Simulation summary

formula	symmetry	system	functional	remark	result
Nb$_{4}$N$_{3}$	I4/mmm	one B atom captured by the Nb monovacancy, energetically most favorable Nb site, B adjacent to 5 Nb	DFT-r2SCAN	-	Bader charge on B -1.14 e; QTAIM atomic basin volume of B 12.0 Å³
B on Zr's site in amorphous Ni50Zr50	-	mean over sites	DFT-r2SCAN	a learned potential made the glass	Bader charge of B -0.74 e; Bader region volume of the B atom 10.8 Å³; magnetic moment of the boron atom, m(B) 0 Bohr magnetons; d$_{min}$(B–X), X = any neighbouring atom 1.95 Å
an extra B atom in amorphous Ru46W28N26	-	relaxed from the largest voids, mean over sites	DFT-r2SCAN	a learned potential made the glass	Bader charge of B at the saddle point of the lowest-barrier hop 0.74 e; Bader volume of B at the saddle point of the lowest-barrier hop 6.1 Å³; magnetic moment of B at the easiest hop's saddle 0 Bohr magnetons; nearest-neighbour distance of B at the saddle point of the lowest-barrier hop 1.61 Å
hydroxyl-terminated alpha-Al$_{2}$O$_{3}$(0001) with 5.1 terminal and 5.1 bridging OH groups per square nanometer	-	B atom (in BCl2; bonded to 2 Cl, and to 2 O of the surface) of reacted BCl3 (split into BCl2 (on O) and Cl (on Al)), coverage 0.73 × 10¹⁴ cm⁻²	r²SCAN on r²SCAN+rVV10 geometries	other products may be lower	Bader atomic charge q(B) in the electronic ground state 2.23 e; final-state partial charge on B from Bader analysis, including the charge of the core hole 1.24 e; adsorbate's uptake of Bader electrons in response to core ionisation (overstates the charge transfer) 0.67
monoclinic HfO$_{2}$ with a fluorinated (001) face carrying bridging fluorine at an areal density of 7.6 nm⁻²	-	B atom (bonded to 4 H and B; 2.5 Å above the adsorbate-free surface's top heavy atom) of intact adsorbed B2H6, coverage 0.95 × 10¹⁴ cm⁻²	r²SCAN on r²SCAN+rVV10 geometries	one of several forms of this termination; the surface is metastable, as it has a lower form; at best metastable, as a reacted form is lower	Bader atomic charge q(B) in the electronic ground state 1.81 e; final-state partial charge on B from Bader analysis, including the charge of the core hole -0.10 e; adsorbate's uptake of Bader electrons in response to core ionisation (overstates the charge transfer) 0.15
B interstitial in a-WSi$_{2}$	-	optimized from starting points in the largest free-volume pockets, avg. over sites	DFT-r2SCAN	a learned potential made the glass	Bader charge of B at rest -1.51 e; atomic volume of B at its relaxed site from Bader analysis 11.9 Å³; magnetic moment on B at its relaxed site 0 Bohr magnetons; shortest interatomic distance from B after relaxation 2.02 Å
BN	F-43m	Mg on B's site next to a vacancy of N, charge 0, atom: B with 3 N at 1.50 to 1.53 Å, 1.7 Å from the defect	DFT-r2SCAN	the vacancy's electrons may be shared out unevenly	ground-state q$_{Bader}$(B) 1.73 e; Bader charge difference Δq of B (defective minus pristine crystal) -0.46 e